{"formula": "ZnInGaO4", "sg": "R3m", "case": "Mg on In's site, ordered model, charge -1, no free-carrier scattering, 1e20 defects/cm³", "xc": "r2SCAN + T-matrix and Boltzmann transport", "remark": "this method missed its lab check on dopants that give free carriers; the defect's scattering is probably a little low; the real, disordered material conducts heat much less well", "lattice thermal conductivity perpendicular to the c axis at 300 K [W/m-K]": 24.8, "c-axis lattice thermal conductivity κ_L at 300 K [W/m-K]": 18.7}
{"formula": "zinc-blende InAs", "sg": "F-43m", "case": "Sb on In's site, charge +2, no free-carrier scattering", "xc": "PBEsol (partly with r2SCAN force constants) + T-matrix and Boltzmann transport", "remark": "the same calculation in r2SCAN missed its lab check on dopants that give free carriers; the defect's scattering is probably a little low; the host's gap nearly or wholly closes in this functional", "lattice thermal conductivity at 300 K for a defect concentration of 1 × 10¹⁷ cm⁻³ [W/m-K]": 20.8, "κ_ph (T = 300 K, n_def = 1 × 10¹⁸ cm⁻³) [W/m-K]": 20.7, "lattice thermal conductivity (LTC) with 1 × 10^19 defects/cm^3 at T = 300 K [W/m-K]": 20.0, "κ_L at 300 K with 1 × 10²⁰ defects/cm³ [W/m-K]": 16.4, "k_L (300 K, defect conc. 1e21 cm⁻³) [W/m-K]": 10.2}
{"formula": "4H-SiC", "sg": "P6_3mc", "case": "Si-site Ca, 4H polytype, quasicubic silicon site, -2 charge state, without phonon-electron scattering, orientational average", "xc": "PBEsol (partly with r2SCAN force constants) + T-matrix and Boltzmann transport", "remark": "the same calculation in r2SCAN missed its lab check on dopants that give free carriers; the defect's scattering is probably a little low; rough, as it's largely extrapolated to long waves; from a small supercell, whose images affect the defect strongly", "k_L (300 K, defect conc. 1e21 cm⁻³) [W/m-K]": 67.8}
{"formula": "zinc blende GeSi", "case": "Si-site Er, chemically ordered cell, 1E20 defects/cc, each of charge +1, Er relaxes away from the substitutional site, carrier scattering of phonons omitted", "xc": "r2SCAN + T-matrix and Boltzmann transport", "remark": "this method missed its lab check on dopants that give free carriers; rough, as its electronic state depends on the k-points; the real, disordered material conducts heat much less well; sensitive to a small gap between the defect's levels", "lattice thermal conductivity at 300 K with defect scattering from the mass difference only [W/m-K]": 45.3, "lattice thermal conductivity κ_L at 300 K including only the force-constant perturbation of the defect [W/m-K]": 32.8}
{"formula": "MgO", "sg": "Fm-3m", "case": "vacancy on Mg's site, charge -2, no free-carrier scattering, 1e20 defects/cm³", "xc": "PBEsol (partly with r2SCAN force constants) + T-matrix and Boltzmann transport", "remark": "the same calculation in r2SCAN missed its lab check on dopants that give free carriers; the defect's scattering is probably a little low; the change in the bonds probably reaches beyond the atoms calculated; a lower structure may have been missed; this charge state may not be the stable one", "lattice thermal conductivity at 300 K with a boundary scattering length of 20 nm [W/m-K]": 16.4, "lattice thermal conductivity at 300 K with a boundary scattering length of 100 nm [W/m-K]": 25.5, "lattice thermal conductivity at 300 K with a boundary scattering length of 1000 nm [W/m-K]": 33.9}
{"formula": "wurtzite ZnO", "sg": "P6_3mc", "case": "Zn-site Sb, defect charge +3, conc. 1E20 cm-3, w/o free-carrier scattering, directional avg.", "xc": "HSE06 (partly with r2SCAN force constants) + T-matrix and Boltzmann transport", "remark": "the same calculation in r2SCAN missed its lab check on dopants that give free carriers; the defect's scattering is probably a little low; the change in the bonds probably reaches beyond the atoms calculated", "lattice thermal conductivity at 300 K with a boundary scattering length of 20 nm [W/m-K]": 7.66, "lattice thermal conductivity at 300 K with a boundary scattering length of 100 nm [W/m-K]": 12.6, "lattice thermal conductivity at 300 K with a boundary scattering length of 1000 nm [W/m-K]": 19.3}
{"formula": "diamond-cubic Ge", "sg": "Fd-3m", "case": "Rh on Ge's site, charge -1, no free-carrier scattering", "xc": "PBEsol (partly with r2SCAN force constants) + T-matrix and Boltzmann transport", "remark": "the same calculation in r2SCAN missed its lab check on dopants that give free carriers; rough, as its electronic state depends on the k-points; the host's gap nearly or wholly closes in this functional; the force constants are rough; sensitive to a small gap between the defect's levels", "lattice thermal conductivity at 300 K for a defect concentration of 1 × 10¹⁷ cm⁻³ [W/m-K]": 49.2, "κ_ph (T = 300 K, n_def = 1 × 10¹⁸ cm⁻³) [W/m-K]": 45.6, "lattice thermal conductivity (LTC) with 1 × 10^19 defects/cm^3 at T = 300 K [W/m-K]": 34.9, "κ_L at 300 K with 1 × 10²⁰ defects/cm³ [W/m-K]": 17.4, "k_L (300 K, defect conc. 1e21 cm⁻³) [W/m-K]": 5.06}
{"formula": "cubic BAs", "sg": "F-43m", "case": "B-site Cr, charge state +1, 2 unpaired electrons, free-carrier scattering neglected, defect concentration 1 × 10²⁰ cm⁻³", "xc": "r2SCAN + T-matrix and Boltzmann transport", "remark": "this method missed its lab check on dopants that give free carriers; leaves out scattering by the defect's spin or reorientation", "lattice thermal conductivity at 300 K with defect scattering from the mass difference only [W/m-K]": 359, "lattice thermal conductivity κ_L at 300 K including only the force-constant perturbation of the defect [W/m-K]": 134}
{"formula": "alpha-Ga2O3", "sg": "R-3c", "case": "Hf on Ga's site, charge +1, no free-carrier scattering, 1e20 defects/cm³, averaged over directions", "xc": "HSE06 (partly with r2SCAN force constants) + T-matrix and Boltzmann transport", "remark": "the same calculation in r2SCAN missed its lab check on dopants that give free carriers", "lattice thermal conductivity at 300 K with defect scattering from the mass difference only [W/m-K]": 12.9}
{"formula": "zinc-blende BP", "sg": "F-43m", "case": "As on B's site, charge +1, 1 unpaired electron, no free-carrier scattering, 1e20 defects/cm³", "xc": "PBEsol (partly with r2SCAN force constants) + T-matrix and Boltzmann transport", "remark": "the same calculation in r2SCAN missed its lab check on dopants that give free carriers; leaves out scattering by the defect's spin or reorientation; from a small supercell, whose images affect the defect strongly", "lattice thermal conductivity at 300 K with a boundary scattering length of 20 nm [W/m-K]": 26.0, "lattice thermal conductivity at 300 K with a boundary scattering length of 100 nm [W/m-K]": 56.0, "lattice thermal conductivity at 300 K with a boundary scattering length of 1000 nm [W/m-K]": 89.4}
{"formula": "wurtzite GaN", "sg": "P63mc", "case": "Pb on Ga's site, charge +1, no free-carrier scattering, 1e20 defects/cm³, averaged over directions", "xc": "r2SCAN + T-matrix and Boltzmann transport", "remark": "this method missed its lab check on dopants that give free carriers", "lattice thermal conductivity at 300 K with defect scattering from the mass difference only [W/m-K]": 105}
{"formula": "α-Al2O3", "case": "Na interstitial, q = +1, w/o free-carrier scattering, directional avg.", "xc": "r2SCAN + T-matrix and Boltzmann transport", "remark": "this method missed its lab check on dopants that give free carriers; the defect's scattering is probably a little low", "lattice thermal conductivity at 300 K for a defect concentration of 1 × 10¹⁷ cm⁻³ [W/m-K]": 39.5, "κ_ph (T = 300 K, n_def = 1 × 10¹⁸ cm⁻³) [W/m-K]": 39.4, "lattice thermal conductivity (LTC) with 1 × 10^19 defects/cm^3 at T = 300 K [W/m-K]": 38.8, "κ_L at 300 K with 1 × 10²⁰ defects/cm³ [W/m-K]": 34.2, "k_L (300 K, defect conc. 1e21 cm⁻³) [W/m-K]": 22.4}